Task: estimate the r2SCAN+rVV10 result for C12H36AlCl3O6S6 [R-3].
Answer: distance to the next valence band 0.00 eV

Q: What does r2SCAN+rVV10 give for Sr2Ca2Bi2O [I4/mmm]?
A: The distance to the next valence band is 0.00 eV.

Task: estimate the r2SCAN+rVV10 result for RbAgB2Br8 [R-3].
Answer: distance to the next valence band 0.07 eV

Task: estimate the r2SCAN result for BePtF6 [R-3].
Answer: distance to the next valence band 0.22 eV

Q: What does r2SCAN+rVV10 give for Ba5P3H [P63/mcm]?
A: The distance to the next valence band is 0.33 eV.

Task: estimate the r2SCAN+rVV10 result for Tl2BaThSe4 [P2/m].
Answer: distance to the next valence band 0.85 eV

Q: What does r2SCAN+rVV10 give for Li2TeI6 [R-3]?
A: The distance to the next valence band is 0.03 eV.

Q: What does r2SCAN+rVV10 give for Bi4MgS7 [Cm]?
A: The distance to the next valence band is 0.39 eV.

Q: What does r2SCAN give for Cs2CdF4 [I4/mmm]?
A: The distance to the next valence band is 0.00 eV.

Task: estimate the r2SCAN+rVV10 result for Rb3Pr2HoTe6 [C2/m].
Answer: distance to the next valence band 0.00 eV

Q: What does r2SCAN+rVV10 give for Ac2MgN2Br2 [I4/mmm]?
A: The distance to the next valence band is 0.76 eV.

Task: estimate the r2SCAN result for (VO)2(SeO3)3 [P21/c].
Answer: distance to the next valence band 0.00 eV

Task: estimate the r2SCAN+rVV10 result for C22H30N4O2 [P-1].
Answer: distance to the next valence band 0.50 eV

Task: estimate the r2SCAN result for Nd6Si4S17 [P-1].
Answer: distance to the next valence band 0.00 eV

Q: What does r2SCAN+rVV10 give for C4H5N5O2 [P21/c]?
A: The distance to the next valence band is 0.00 eV.

Q: What does r2SCAN+rVV10 give for C10H5F4MnO2 [P-1]?
A: The distance to the next valence band is 0.01 eV.

Q: What does r2SCAN+rVV10 give for K2MgBeP2 [Ibam]?
A: The distance to the next valence band is 0.00 eV.

Q: What does r2SCAN+rVV10 give for C18H20 [P21/c]?
A: The distance to the next valence band is 0.00 eV.

Q: What does r2SCAN+rVV10 give for C16H13Br2NO [P21/m]?
A: The distance to the next valence band is 0.09 eV.

Q: What does r2SCAN+rVV10 give for RbTlSnCl4 [I4mm]?
A: The distance to the next valence band is 2.88 eV.

Task: estimate the r2SCAN+rVV10 result for NH4Ga(NH3)F4 [C2/m].
Answer: distance to the next valence band 0.19 eV

Q: What does r2SCAN+rVV10 give for RbKAuAs [Ama2]?
A: The distance to the next valence band is 0.58 eV.

Task: estimate the r2SCAN result for Hf2ON2 [P1].
Answer: distance to the next valence band 0.06 eV

Task: estimate the r2SCAN result for BaSrNH [R3m].
Answer: distance to the next valence band 0.02 eV

Task: estimate the r2SCAN result for NaN3 [C2/m].
Answer: distance to the next valence band 0.03 eV

Task: estimate the r2SCAN result for Mg3Ti2O7 [Cmc21].
Answer: distance to the next valence band 0.07 eV

Q: What does r2SCAN give for Na2ZnGeO4 [Pc]?
A: The distance to the next valence band is 0.00 eV.

Task: estimate the r2SCAN result for M-type HoTaO4.
Answer: distance to the next valence band 0.21 eV

Q: What does r2SCAN give for KSn2(AsO4)3 [R-3c]?
A: The distance to the next valence band is 0.00 eV.

Q: What does r2SCAN+rVV10 give for S4N2 [P42nm]?
A: The distance to the next valence band is 0.00 eV.

Q: What does r2SCAN give for TaNbRh2Sn2 [Pm]?
A: The distance to the next valence band is 0.00 eV.

Q: What does r2SCAN+rVV10 give for C6H2ClLi2N9 [P1]?
A: The distance to the next valence band is 0.10 eV.